DFT results

Compound & Symmetry & System & Theory & Remark & ²⁷Al C$_Q$ [MHz] & Atomic spin population (Voronoi partitioning) [electrons] \\
\hline
wurtzite AlN & P63mc & O on N's site next to Y on Al's site, charge 0, spin 1/2, about C1 symmetry, nucleus: Al with 3 N at 1.90 to 1.92 Å and 1 O at 2.01 Å, with the most spin & DD-PBE0 on HSE06 geometries & this charge is never the stable one & 9.70 & 0.252 \\
alpha-Al$_2$O$_3$ & - & C-F pair ($\mathrm{C_{O}}$–$\mathrm{F_{O}}$), charge +1, spin 1, about C1 symmetry, nucleus: Al with 4 O at 1.80 to 1.91 Å, 1 F at 1.97 Å and 1 C at 2.09 Å, 2.09 Å from the atom with the most spin & PBEsol on HSE06 geometries & the ground state is unsure & 9.79 & 0.072 \\